Relaxed structures from a DFT study of these cases:
- N on Si's site with added H near the interface of pseudomorphic Si0.75Ge0.25 on Si(001)
- N on Si's site near the interface of pseudomorphic Si0.75Ge0.25 on Si(001)

They can include metastable forms and reference structures, such as a clean host or a free molecule. Learned potentials proposed many of the starting structures, and made any amorphous part.

A periodic cell (Ge30HNSi209, charge -1, net moment 1 μB), relaxed in r2SCAN:
241
Lattice="12.174 0 0 0 12.174 0 0 0 32.9198" pbc="T T T"
Si 7.905 0.604 0.694
Si 11.553 1.857 0.701
Si 3.029 3.037 0.72
Si 6.671 4.291 0.697
Ge 10.331 5.475 0.725
Si 1.818 6.688 0.717
Si 5.46 7.933 0.714
Ge 9.109 9.141 0.72
Ge 0.617 10.313 0.697
Si 4.257 11.573 0.724
Ge 12.167 0.025 2.098
Si 3.637 1.218 2.097
Ge 7.291 2.443 2.094
Si 10.944 3.627 2.12
Si 2.387 4.851 2.071
Si 6.086 6.111 2.062
Si 9.727 7.31 2.125
Si 1.209 8.481 2.116
Si 4.838 9.744 2.097
Si 8.454 10.982 2.097
Ge 4.228 5.5 3.447
Si 7.888 6.71 3.447
Si 1.837 0.611 3.485
Si 5.449 1.798 3.475
Si 9.137 3.019 3.5
Si 0.578 4.274 3.468
Si 11.553 7.896 3.482
Si 3.017 9.139 3.474
Si 6.651 10.357 3.474
Ge 10.285 11.571 3.51
Si 3.583 7.321 4.849
Si 7.266 8.515 4.8
Si 10.941 9.708 4.837
Si 2.44 10.97 4.84
Si 6.064 0.003 4.86
Si 9.683 1.228 4.927
Ge 1.159 2.431 4.887
Ge 4.837 3.624 4.886
Ge 8.498 4.874 4.865
Si 12.14 6.074 4.859
Si 1.782 6.684 6.22
Ge 5.451 7.881 6.217
Ge 9.102 9.081 6.213
Ge 0.584 10.367 6.23
Si 4.238 11.606 6.218
Si 7.853 0.616 6.273
Si 11.482 1.834 6.311
Si 2.989 3.039 6.283
Si 6.672 4.247 6.277
Si 10.345 5.463 6.263
Si 3.616 1.217 7.624
Si 7.266 2.437 7.647
Si 2.365 4.867 7.605
Si 6.039 6.045 7.636
Si 9.684 7.249 7.621
Si 1.169 8.494 7.585
Ge 4.862 9.777 7.626
Si 12.131 0.018 7.658
Si 10.876 3.664 7.686
Ge 8.485 10.931 7.675
Si 1.801 0.61 8.995
Si 5.44 1.827 8.986
Si 0.562 4.266 9.006
Si 4.193 5.421 8.96
Si 7.87 6.652 8.979
Ge 11.511 7.925 9.002
Ge 2.971 9.136 8.995
Si 10.331 11.583 9.047
Si 9.028 3.079 9.081
Si 6.663 10.281 9.098
Si 1.2 2.433 10.344
Ge 6.095 0.014 10.398
Si 9.682 1.234 10.385
Si 4.793 3.623 10.353
Si 12.123 6.077 10.379
Ge 3.59 7.238 10.378
Si 10.911 9.765 10.423
Si 2.363 10.966 10.384
Si 8.331 4.912 10.466
Ge 7.236 8.38 10.505
Ge 11.553 1.805 11.749
Si 3.001 2.988 11.73
Si 7.891 0.738 11.807
Si 6.387 4.495 11.843
Ge 10.253 5.544 11.757
Si 1.748 6.65 11.766
Si 9.096 9.187 11.807
Si 0.586 10.335 11.773
Ge 4.243 11.458 11.779
Si 5.406 7.487 11.887
N 5.483 5.849 12.677
Si 3.63 1.179 13.131
Si 7.246 2.629 13.132
Si 2.423 4.829 13.092
Si 1.276 8.526 13.117
Ge 10.944 3.688 13.169
Si 9.764 7.404 13.178
Ge 4.95 9.527 13.187
Si 8.512 11.045 13.155
Si 0.009 12.144 13.157
H 6.936 6.436 13.977
Si 4.412 5.517 14.137
Si 1.839 0.575 14.505
Ge 5.481 1.824 14.516
Si 9.084 3.127 14.536
Si 0.652 4.266 14.51
Ge 11.622 7.983 14.528
Si 3.051 9.114 14.545
Si 10.359 11.581 14.516
Si 6.759 10.345 14.551
Si 8.138 6.818 14.734
Si 3.802 7.255 15.749
Si 4.957 3.791 15.76
Ge 9.736 1.261 15.892
Ge 1.265 2.436 15.895
Ge 0.083 6.091 15.922
Si 10.99 9.81 15.928
Si 2.467 10.956 15.889
Si 6.111 12.154 15.905
Si 8.627 4.913 15.98
Si 7.417 8.619 16
Si 3.154 3.138 17.196
Si 6.738 4.311 17.238
Si 1.991 6.697 17.218
Si 5.534 7.935 17.228
Si 7.91 0.615 17.288
Si 11.593 1.853 17.297
Si 10.43 5.486 17.34
Si 9.22 9.2 17.345
Si 0.657 10.382 17.271
Si 4.285 11.578 17.256
Si 0.042 0.026 18.641
Si 3.715 1.279 18.576
Si 7.324 2.471 18.612
Si 2.505 4.89 18.624
Si 6.131 6.121 18.618
Si 1.303 8.527 18.584
Si 4.901 9.749 18.61
Si 11.016 3.662 18.68
Si 9.803 7.332 18.66
Si 8.569 11.007 18.681
Si 1.885 0.664 19.963
Si 5.515 1.853 19.986
Si 9.156 3.063 19.994
Si 0.679 4.284 20.003
Si 4.316 5.505 19.994
Si 7.955 6.722 19.993
Si 11.65 7.93 19.982
Si 3.088 9.156 19.987
Si 6.724 10.36 19.991
Si 10.4 11.605 20.022
Si 6.116 0.02 21.347
Si 11.011 9.755 21.349
Si 2.478 10.996 21.331
Si 9.773 1.25 21.372
Si 1.268 2.458 21.362
Si 4.908 3.675 21.357
Si 8.553 4.891 21.355
Si 0.052 6.108 21.358
Si 3.69 7.328 21.354
Si 7.338 8.541 21.359
Si 7.941 0.624 22.717
Si 11.604 1.859 22.721
Si 3.085 3.068 22.725
Si 6.73 4.279 22.722
Si 10.386 5.5 22.71
Si 1.868 6.72 22.724
Si 5.511 7.932 22.72
Si 9.173 9.147 22.709
Si 0.654 10.382 22.708
Si 4.293 11.59 22.713
Si 0.027 0.023 24.078
Si 3.68 1.235 24.083
Si 7.33 2.447 24.081
Si 10.986 3.677 24.084
Si 2.464 4.89 24.086
Si 6.113 6.103 24.083
Si 9.768 7.32 24.076
Si 1.249 8.55 24.075
Si 4.895 9.759 24.077
Si 8.551 10.97 24.076
Si 1.849 0.63 25.443
Si 5.503 1.841 25.445
Si 9.155 3.058 25.441
Si 0.634 4.284 25.447
Si 4.287 5.495 25.447
Si 7.94 6.71 25.441
Si 11.592 7.935 25.437
Si 3.069 9.152 25.443
Si 6.721 10.363 25.439
Si 10.373 11.584 25.44
Si 6.102 0.01 26.805
Si 9.755 1.232 26.807
Si 1.233 2.453 26.808
Si 4.885 3.664 26.807
Si 8.535 4.879 26.805
Si 0.016 6.108 26.807
Si 3.667 7.321 26.803
Si 7.321 8.534 26.802
Si 10.972 9.755 26.803
Si 2.45 10.975 26.805
Si 7.924 0.621 28.167
Si 11.579 1.843 28.171
Si 3.058 3.059 28.17
Si 6.707 4.271 28.17
Si 10.359 5.489 28.166
Si 1.841 6.714 28.168
Si 5.492 7.924 28.163
Si 9.143 9.146 28.167
Si 0.623 10.363 28.166
Si 4.272 11.58 28.169
Si 0.008 0.012 29.529
Si 3.656 1.231 29.535
Si 7.304 2.44 29.534
Si 10.961 3.664 29.537
Si 2.441 4.884 29.53
Si 6.083 6.094 29.529
Si 9.737 7.311 29.525
Si 1.224 8.536 29.532
Si 4.875 9.746 29.524
Si 8.525 10.969 29.532
Si 1.829 0.619 30.898
Si 5.476 1.837 30.904
Si 9.127 3.049 30.895
Si 0.617 4.273 30.895
Si 4.258 5.489 30.903
Si 7.904 6.706 30.887
Si 11.563 7.915 30.882
Si 3.054 9.136 30.893
Si 6.691 10.36 30.891
Si 10.352 11.582 30.888
Si 8.487 4.871 32.243
Si 7.267 8.523 32.246
Si 10.944 9.74 32.225
Si 2.465 10.967 32.247
Si 6.077 0.004 32.264
Si 9.735 1.224 32.264
Si 1.212 2.443 32.262
Si 4.85 3.658 32.27
Si 0.009 6.1 32.253
Si 3.641 7.311 32.273

A periodic cell (Ge30HNSi209), relaxed in r2SCAN:
241
Lattice="12.174 0 0 0 12.174 0 0 0 32.9198" pbc="T T T"
Si 7.924 0.581 0.702
Si 11.569 1.838 0.706
Si 3.043 3.016 0.722
Si 6.686 4.269 0.701
Ge 10.348 5.457 0.729
Si 1.832 6.667 0.714
Si 5.476 7.907 0.712
Ge 9.129 9.117 0.722
Ge 0.635 10.294 0.699
Si 4.278 11.547 0.72
Ge 0.023 0.007 2.1
Si 3.671 1.194 2.088
Ge 7.316 2.424 2.099
Si 10.971 3.612 2.125
Si 2.411 4.834 2.072
Si 6.111 6.09 2.066
Si 9.757 7.292 2.133
Si 1.234 8.459 2.114
Si 4.865 9.718 2.093
Si 8.487 10.956 2.103
Ge 4.256 5.471 3.45
Si 7.919 6.685 3.45
Si 1.881 0.582 3.476
Si 5.478 1.77 3.479
Si 9.167 2.996 3.501
Si 0.61 4.255 3.475
Si 11.59 7.873 3.492
Si 3.047 9.103 3.469
Si 6.681 10.323 3.469
Ge 10.327 11.535 3.516
Si 7.305 8.489 4.806
Si 2.474 10.933 4.829
Si 9.728 1.199 4.916
Ge 1.232 2.409 4.871
Ge 4.877 3.602 4.891
Ge 8.54 4.853 4.869
Si 0.013 6.058 4.877
Si 3.622 7.292 4.853
Si 10.996 9.68 4.863
Si 6.096 12.139 4.852
Si 7.892 0.578 6.249
Si 1.838 6.654 6.245
Ge 5.491 7.847 6.22
Ge 9.144 9.048 6.221
Si 4.266 11.561 6.205
Si 11.563 1.786 6.264
Si 3.041 3.023 6.303
Si 6.715 4.221 6.278
Si 10.389 5.439 6.269
Ge 0.655 10.325 6.262
Si 3.657 1.17 7.606
Si 7.316 2.393 7.617
Si 10.99 3.609 7.622
Si 6.091 6.021 7.647
Si 9.723 7.223 7.643
Si 1.256 8.455 7.638
Ge 4.894 9.74 7.623
Si 2.447 4.859 7.652
Ge 8.527 10.909 7.668
Si 0.015 12.171 7.656
Si 5.478 1.78 8.948
Si 1.848 0.602 9.005
Si 9.164 2.979 8.959
Si 0.62 4.243 9.012
Si 4.287 5.4 9.025
Si 7.913 6.598 9.009
Ge 11.566 7.89 9.014
Si 10.386 11.544 9.032
Ge 3.071 9.082 9.081
Si 6.693 10.256 9.076
Si 4.913 3.561 10.345
Si 8.502 4.751 10.315
Si 9.748 1.187 10.365
Si 1.278 2.442 10.375
Si 0.013 6.053 10.398
Si 10.957 9.736 10.417
Si 2.389 10.956 10.394
Ge 6.13 12.158 10.38
Ge 3.739 7.19 10.536
Ge 7.28 8.382 10.502
Ge 11.6 1.8 11.743
Si 3.091 3.063 11.748
Si 6.714 4.185 11.66
Ge 10.284 5.486 11.723
Si 7.967 0.593 11.78
Si 1.792 6.67 11.802
Si 9.136 9.144 11.784
Si 0.599 10.338 11.779
Ge 4.229 11.575 11.769
Si 5.521 7.772 12.095
H 6.231 5.647 12.875
Si 7.355 2.447 13.054
Si 2.591 4.927 13.137
Si 9.544 7.289 13.124
Si 1.172 8.511 13.136
Si 3.631 1.255 13.152
Ge 11.011 3.685 13.171
Ge 4.843 9.736 13.245
Si 8.523 10.953 13.153
Si 0.008 12.144 13.162
N 5.942 6.51 13.527
Si 1.826 0.609 14.509
Ge 5.513 1.893 14.491
Si 9.096 3.108 14.493
Si 0.735 4.31 14.504
Si 4.44 5.723 14.476
Si 7.614 6.79 14.475
Ge 11.441 7.929 14.5
Si 10.338 11.58 14.511
Si 2.945 9.153 14.574
Si 6.705 10.427 14.57
Si 4.929 3.802 15.828
Si 8.407 4.946 15.808
Si 6.074 0.057 15.924
Ge 9.707 1.266 15.889
Ge 1.236 2.459 15.901
Ge 0.004 6.093 15.906
Si 3.643 7.38 15.928
Si 7.255 8.597 15.924
Si 10.917 9.79 15.912
Si 2.402 10.995 15.913
Si 3.104 3.14 17.222
Si 10.262 5.511 17.212
Si 7.879 0.638 17.299
Si 11.549 1.869 17.288
Si 6.693 4.307 17.278
Si 1.839 6.732 17.293
Si 5.453 7.986 17.303
Si 9.11 9.159 17.272
Si 0.578 10.388 17.269
Si 4.242 11.605 17.263
Si 12.155 0.039 18.637
Si 3.665 1.288 18.599
Si 7.291 2.475 18.642
Si 10.905 3.701 18.608
Si 2.437 4.904 18.636
Si 6.074 6.135 18.635
Si 9.723 7.328 18.619
Si 1.211 8.567 18.632
Si 8.499 10.983 18.642
Si 4.848 9.802 18.66
Si 1.826 0.664 19.966
Si 5.469 1.862 20
Si 9.115 3.074 20.003
Si 0.581 4.3 19.966
Si 4.255 5.515 20.003
Si 7.903 6.73 19.997
Si 11.555 7.936 19.982
Si 3.026 9.175 20.008
Si 6.683 10.383 20.014
Si 10.333 11.592 19.998
Si 1.195 2.473 21.338
Si 12.166 6.116 21.349
Si 6.078 0.037 21.367
Si 9.725 1.243 21.36
Si 4.859 3.685 21.362
Si 8.509 4.9 21.36
Si 3.642 7.34 21.362
Si 7.295 8.55 21.365
Si 10.946 9.762 21.351
Si 2.425 11.011 21.351
Si 7.906 0.634 22.728
Si 11.557 1.849 22.715
Si 3.024 3.073 22.71
Si 6.688 4.284 22.725
Si 10.343 5.502 22.716
Si 1.817 6.721 22.718
Si 5.47 7.937 22.725
Si 9.125 9.153 22.722
Si 0.6 10.379 22.71
Si 4.251 11.595 22.722
Si 12.164 0.023 24.081
Si 3.638 1.246 24.079
Si 7.298 2.457 24.087
Si 10.95 3.673 24.08
Si 2.425 4.893 24.081
Si 6.079 6.108 24.086
Si 9.735 7.324 24.082
Si 1.211 8.549 24.076
Si 4.862 9.764 24.082
Si 8.516 10.977 24.086
Si 1.818 0.625 25.443
Si 5.469 1.842 25.442
Si 9.127 3.057 25.446
Si 0.603 4.276 25.445
Si 4.254 5.491 25.444
Si 7.911 6.708 25.445
Si 11.563 7.93 25.443
Si 3.038 9.147 25.442
Si 6.69 10.362 25.446
Si 10.343 11.582 25.448
Si 6.079 0.013 26.806
Si 9.735 1.231 26.812
Si 1.212 2.449 26.809
Si 4.864 3.663 26.807
Si 8.517 4.879 26.809
Si 12.17 6.101 26.808
Si 3.647 7.317 26.803
Si 7.303 8.532 26.806
Si 10.954 9.752 26.808
Si 2.43 10.971 26.805
Si 7.907 0.614 28.169
Si 11.565 1.834 28.174
Si 3.043 3.048 28.171
Si 6.691 4.262 28.171
Si 10.345 5.48 28.17
Si 1.826 6.702 28.168
Si 5.477 7.914 28.163
Si 9.13 9.136 28.17
Si 0.609 10.353 28.169
Si 4.257 11.571 28.171
Si 0.004 0.003 29.532
Si 3.652 1.222 29.538
Si 7.298 2.434 29.537
Si 10.956 3.655 29.541
Si 2.436 4.874 29.531
Si 6.079 6.085 29.53
Si 9.733 7.303 29.529
Si 1.22 8.525 29.532
Si 4.872 9.737 29.524
Si 8.521 10.962 29.533
Si 1.83 0.604 30.899
Si 5.478 1.82 30.908
Si 9.127 3.034 30.899
Si 0.617 4.257 30.897
Si 4.258 5.473 30.902
Si 7.905 6.689 30.889
Si 11.565 7.901 30.884
Si 3.056 9.119 30.892
Si 6.695 10.343 30.892
Si 10.353 11.568 30.891
Si 8.498 4.858 32.248
Si 7.28 8.506 32.248
Si 10.957 9.727 32.228
Si 2.477 10.951 32.246
Si 9.746 1.21 32.269
Si 1.223 2.429 32.264
Si 4.86 3.645 32.272
Si 0.018 6.086 32.254
Si 3.652 7.295 32.271
Si 6.094 12.161 32.266

A periodic cell (Ge30HNSi209), relaxed in r2SCAN:
241
Lattice="12.174 0 0 0 12.174 0 0 0 32.9198" pbc="T T T"
Si 7.901 0.595 0.696
Si 11.55 1.848 0.701
Si 3.024 3.027 0.72
Si 6.667 4.281 0.698
Ge 10.327 5.466 0.724
Si 1.814 6.68 0.717
Si 5.455 7.924 0.714
Ge 9.106 9.132 0.72
Ge 0.613 10.304 0.698
Si 4.253 11.564 0.725
Ge 12.165 0.016 2.098
Si 3.634 1.21 2.097
Ge 7.288 2.435 2.095
Si 10.942 3.619 2.119
Si 2.384 4.843 2.072
Si 6.084 6.103 2.063
Si 9.726 7.302 2.124
Si 1.208 8.474 2.117
Si 4.836 9.736 2.097
Si 8.453 10.973 2.099
Ge 4.226 5.491 3.448
Si 7.887 6.702 3.447
Si 1.833 0.602 3.486
Si 5.447 1.788 3.476
Si 9.135 3.011 3.498
Si 0.576 4.265 3.47
Si 11.552 7.888 3.482
Si 3.016 9.132 3.475
Si 6.648 10.349 3.474
Ge 10.284 11.562 3.511
Si 3.582 7.313 4.849
Si 7.266 8.508 4.8
Si 10.944 9.699 4.841
Si 2.439 10.964 4.844
Si 9.682 1.221 4.926
Ge 1.159 2.423 4.888
Ge 4.835 3.617 4.886
Ge 8.499 4.866 4.864
Si 12.14 6.068 4.86
Si 6.063 12.168 4.862
Si 1.782 6.677 6.221
Ge 5.45 7.875 6.215
Ge 9.101 9.074 6.214
Ge 0.588 10.356 6.236
Si 4.237 11.601 6.223
Si 7.852 0.612 6.271
Si 11.482 1.823 6.31
Si 2.99 3.031 6.284
Si 6.673 4.239 6.274
Si 10.345 5.456 6.263
Si 3.619 1.214 7.631
Si 7.267 2.432 7.647
Si 2.363 4.859 7.604
Si 6.041 6.04 7.631
Si 9.688 7.243 7.622
Si 1.175 8.484 7.594
Ge 4.862 9.769 7.626
Si 12.132 0.01 7.659
Si 10.881 3.655 7.683
Ge 8.49 10.93 7.67
Si 1.801 0.601 8.997
Si 5.444 1.83 8.995
Si 0.561 4.258 9.01
Si 4.194 5.415 8.952
Si 7.869 6.645 8.977
Ge 11.512 7.917 9.006
Ge 2.98 9.125 9.008
Si 10.334 11.572 9.05
Si 9.037 3.063 9.075
Si 6.665 10.289 9.086
Si 1.195 2.423 10.347
Ge 6.094 0.012 10.401
Si 9.686 1.223 10.387
Si 4.779 3.63 10.361
Si 12.118 6.067 10.383
Ge 3.587 7.211 10.388
Si 10.909 9.754 10.429
Si 2.36 10.96 10.388
Si 8.358 4.902 10.451
Ge 7.255 8.396 10.484
Si 2.993 2.981 11.735
Si 7.897 0.714 11.808
Ge 11.55 1.798 11.756
Si 6.437 4.423 11.812
Ge 10.253 5.548 11.772
Si 1.739 6.649 11.771
Si 9.103 9.165 11.82
Si 0.583 10.328 11.775
Ge 4.235 11.469 11.777
Si 5.41 7.573 11.856
N 5.648 5.897 12.8
Si 3.623 1.177 13.139
Si 7.258 2.593 13.143
Si 2.426 4.83 13.086
Si 1.258 8.519 13.122
Ge 10.944 3.682 13.172
Si 9.706 7.375 13.218
Ge 4.932 9.556 13.199
Si 8.507 11.024 13.158
Si 0.001 12.134 13.162
H 6.509 6.186 13.455
Si 4.361 5.496 14.234
Si 1.829 0.567 14.511
Ge 5.475 1.813 14.521
Si 9.084 3.124 14.548
Si 0.653 4.265 14.516
Ge 11.593 7.966 14.519
Si 3.034 9.105 14.545
Si 10.35 11.569 14.521
Si 7.974 6.748 14.618
Si 6.755 10.33 14.562
Si 4.945 3.758 15.794
Si 3.772 7.263 15.782
Ge 9.727 1.25 15.894
Ge 1.254 2.427 15.9
Si 8.587 4.944 15.937
Ge 0.058 6.086 15.924
Si 7.401 8.548 15.947
Si 10.971 9.79 15.927
Si 2.455 10.947 15.894
Si 6.104 12.142 15.91
Si 3.132 3.118 17.216
Si 6.739 4.301 17.239
Si 1.958 6.686 17.231
Si 5.53 7.93 17.229
Si 7.901 0.604 17.293
Si 11.58 1.844 17.3
Si 10.391 5.471 17.321
Si 9.181 9.171 17.318
Si 0.637 10.369 17.27
Si 4.275 11.566 17.26
Si 0.029 0.015 18.642
Si 3.703 1.261 18.588
Si 7.316 2.461 18.616
Si 2.488 4.881 18.633
Si 6.117 6.11 18.616
Si 9.784 7.32 18.647
Si 1.286 8.521 18.592
Si 4.893 9.738 18.615
Si 10.998 3.658 18.672
Si 8.556 10.983 18.669
Si 1.87 0.649 19.968
Si 5.506 1.843 19.989
Si 9.147 3.052 19.995
Si 0.659 4.272 20.004
Si 4.304 5.495 19.996
Si 7.942 6.711 19.99
Si 11.628 7.917 19.978
Si 3.076 9.145 19.989
Si 6.715 10.351 19.993
Si 10.383 11.589 20.016
Si 6.107 0.009 21.349
Si 10.998 9.744 21.347
Si 2.466 10.984 21.336
Si 9.762 1.236 21.369
Si 1.255 2.448 21.363
Si 4.897 3.664 21.359
Si 8.541 4.881 21.354
Si 0.037 6.099 21.358
Si 3.678 7.318 21.355
Si 7.326 8.529 21.358
Si 7.932 0.613 22.718
Si 11.592 1.845 22.72
Si 3.073 3.056 22.726
Si 6.72 4.268 22.722
Si 10.373 5.489 22.711
Si 1.855 6.709 22.723
Si 5.501 7.922 22.721
Si 9.161 9.135 22.709
Si 0.64 10.369 22.708
Si 4.283 11.579 22.715
Si 0.017 0.012 24.078
Si 3.671 1.226 24.084
Si 7.321 2.438 24.082
Si 10.976 3.666 24.082
Si 2.453 4.88 24.086
Si 6.103 6.093 24.083
Si 9.758 7.31 24.077
Si 1.238 8.539 24.076
Si 4.886 9.749 24.078
Si 8.542 10.959 24.076
Si 1.839 0.62 25.443
Si 5.494 1.83 25.446
Si 9.146 3.048 25.441
Si 0.624 4.273 25.447
Si 4.277 5.485 25.447
Si 7.93 6.7 25.442
Si 11.582 7.924 25.439
Si 3.059 9.142 25.442
Si 6.712 10.352 25.439
Si 10.363 11.573 25.442
Si 6.095 0.001 26.805
Si 9.748 1.222 26.808
Si 1.225 2.443 26.808
Si 4.877 3.655 26.807
Si 8.527 4.87 26.805
Si 0.008 6.097 26.808
Si 3.659 7.311 26.803
Si 7.314 8.524 26.803
Si 10.964 9.745 26.805
Si 2.442 10.965 26.805
Si 7.916 0.611 28.168
Si 11.572 1.833 28.171
Si 3.05 3.049 28.17
Si 6.699 4.261 28.17
Si 10.351 5.479 28.167
Si 1.833 6.703 28.169
Si 5.484 7.914 28.163
Si 9.135 9.136 28.168
Si 0.615 10.352 28.167
Si 4.265 11.57 28.169
Si 0.002 0.002 29.53
Si 3.651 1.221 29.535
Si 7.298 2.431 29.534
Si 10.955 3.655 29.538
Si 2.435 4.874 29.531
Si 6.077 6.084 29.529
Si 9.731 7.301 29.526
Si 1.218 8.526 29.532
Si 4.87 9.736 29.524
Si 8.518 10.96 29.533
Si 1.823 0.609 30.897
Si 5.47 1.827 30.905
Si 9.121 3.039 30.895
Si 0.611 4.264 30.896
Si 4.252 5.48 30.903
Si 7.898 6.696 30.888
Si 11.558 7.906 30.883
Si 3.049 9.126 30.893
Si 6.685 10.35 30.892
Si 10.347 11.572 30.889
Si 8.483 4.862 32.244
Si 7.263 8.514 32.247
Si 10.94 9.732 32.226
Si 2.46 10.958 32.247
Si 9.731 1.215 32.265
Si 1.208 2.434 32.262
Si 4.846 3.65 32.27
Si 0.005 6.092 32.254
Si 3.637 7.302 32.273
Si 6.073 12.169 32.266
